With HSEsol, we obtain for IrNi5 [P-62m] (remark: doubtful) a volume of 11.4 Å³ per atom.

Calculations on BiCd2Cl [No. 160] with PET-OMAD-S (machine-learned potential) yield a volume of 34.0 Å³ per atom.